Simulation summary

* the gas-phase dissociation WOF2 → WF2 + O: r2SCAN-D4//ωB97X-D3(BJ) (remark: not checked against measurements; a ground state's spin is unsure) bond dissociation energy at 0 K 7.92 eV